* Cu native-oxide surrogate, Cu2O(100) with 5.6 bridging OH per square nanometer, reaction O-H* + MoOF4 → O-MoOF3* + HF, 1.43 nm² cell: rev-vdW-DF2//r2SCAN+rVV10 (remark: r2SCAN+rVV10 missed its lab check on barriers; a lower path may exist; an electron probably moves on adsorption) surface reaction barrier starting from the adsorbed state 0.76 eV
* XeF2 adsorbate on a clean TiN(100) substrate, coverage 0.86 per nm², reacted: split into Xe (on Ti) and 2 × F (on Ti), 2 Xe-F bonds opened: r2SCAN+rVV10 total Bader charge on the initial adsorbate atoms -1.36 e, Φ(with adsorbate) − Φ(without adsorbate) 0.86 eV
* cubic Al2Lu in Fd-3m, cubic, lutetium vacancy (V_Lu): PBEsol + dilute-defect thermodynamics (remark: the same calculation in r2SCAN missed its lab check on diffusion in compounds) E_f^eff (300 °C, stoichiometric) 2.01 eV, Arrhenius formation energy at 300 °C in Al-rich material (0.2 at.% excess Al) 1.01 eV, Arrhenius formation energy at 300 °C in Lu-rich material (0.2 at.% excess Lu) 3.00 eV
* aqueous cleavage of the Si-O bond of Si(OH)2-O in the ring Si(OH)2O(SiH2O)4 (a cluster model of SiO2) by OH⁻, 3 further explicit waters, etchant at 1 mol/L, associative path: ωB97M-V/C-PCM//B3LYP-D4 (remark: this method missed its lab check; the change with temperature is unreliable) log10(k_Eyring/s⁻¹) per bond at 80 °C with 1 mol/L etchant 4.2
* short-circuited Ru(0001)/Hf0.5Zr0.5O2(111)/Ru(0001) capacitor with a polar Pca2_1 film, 6 cation planes thick, ordered alloy, hcp Ru strained to fit the film, abrupt single-domain model, polarization counted from cubic fluorite, with La in place of all the outermost cations and 1/2 O removed for each outermost cation at its top interface, polarized away from the top interface: TASK on r2SCAN+rVV10 geometries (remark: the same calculation in HSE06 missed its lab check) electron barrier height for polarization directed away from the interface 2.84 eV, electron barrier Φ_e at the interface with positive bound polarization charge 2.34 eV, p-type Schottky barrier with polarisation pointing away from the interface 2.45 eV, Schottky barrier for holes Φ_Bp (P toward the contact) 2.95 eV
* the gas-phase dissociation Si(NMe2)2(OEt)⁺ → Si(NMe2)(OEt)⁺ + NMe2: ωB97M-V//ωB97X-D3(BJ) (remark: not checked against measurements) ΔE of dissociation at 0 K 4.65 eV
* Al3Sc in Pm-3m, Sc on Al's site at the coherent twin boundary on (111), a mirror twin: r2SCAN (VASP) (remark: not checked against measurements) E_seg at the site nearest the fault plane, negative for binding 0.048 eV, segregation energy at the lowest-energy site near the fault (negative = bound) -0.069 eV, change in the fault energy per 1% of sites (of the Al sites, estimated for a dilute random solution) -4.9 mJ/m²
* tetragonal-phase HfO2 (P42/nmc) with substitutional nitrogen on 3.12% of the anion sublattice and 1.56% of oxygen sites left empty as compensating vacancies, clamped to the polar phase's (111) plane at 0% biaxial strain, in its own lowest orientation, Hf32O61N2 cell: r2SCAN+rVV10 (remark: not checked against measurements; the tetragonal cell is distorted, and is tetragonal only on average) smallest pseudocubic lattice constant 5.071 Å, second-longest pseudocubic lattice parameter 5.087 Å, largest of the three pseudocubic cell lengths 5.151 Å
* Mo/Ti2ON/Mo trilayer of bcc Mo(110) and approximately 10 Å of Ti2ON quenched from the melt, the lowest in energy of 3 small samples, listed from the bottom up, close-packed rows parallel: PBEsol + Landauer transport (remark: the same calculation in r2SCAN missed its lab check on sharp joins of pure metals; a learned potential made the glass; its magnetic state is unsure) spin-up specific resistance 7.54 fΩ m², spin-down specific resistance 7.54 fΩ m²
* amorphous In-Ga-O with In:Ga = 3:1, O atom (bonded to 3 In and 1 Ga; 3.29 Å from the defect) at interstitial H (charge -1; as a hydroxyl; nearest metals In at 2.6 Å, In at 2.7 Å, In at 2.8 Å, In at 2.9 Å and In at 3.1 Å): HSE06 on r2SCAN geometries (remark: such values missed their lab check; a learned potential made the glass; it may ionize in a larger cell; metals trap two of the electrons, and in HSE06 such forms are almost never as stable as charge +1) C_Q (e²qQ/h) of ¹⁷O 1.80 MHz
* gaseous InHFCl, name: chlorofluorohydridoindium: ωB97M-V//ωB97X-D3(BJ) contribution of indium 5p atomic orbitals to the molecular orbital holding the excess electron in the relaxed anion 38 %, contribution of indium 5s atomic orbitals to the molecular orbital holding the excess electron in the relaxed anion 30 %, contribution of hydrogen 1s atomic orbitals to the molecular orbital holding the excess electron in the relaxed anion 11 %, contribution of chlorine 3p atomic orbitals to the molecular orbital holding the excess electron in the relaxed anion 9 %, contribution of fluorine 2p atomic orbitals to the molecular orbital holding the excess electron in the relaxed anion 5 %, portion of the geometry-optimised anion's extra-electron orbital falling outside the shells occupied in the free atoms 7 %
* InGaZnO4 with an amorphous structure, O atom (bonded to 2 In and 1 Ga; 2.85 Å from the defect) at an O vacancy holding two H (charge +2; as one H on metal and a hydroxyl; the missing O was bonded to 2 Ga and 1 Zn; nearest metals Ga at 1.8 Å, Ga at 1.9 Å, Zn at 2.5 Å, Zn at 3.9 Å and Ga at 3.9 Å): LAK on r2SCAN geometries (remark: such values missed their lab check; a learned potential made the glass) C_Q (e²qQ/h) of ¹⁷O 4.32 MHz